Calculated properties

According to PBE, Hf2V2WMo (space group C2/m) has a mean distance from the Hf site to its 16 nearest neighbours of 3.124 Å.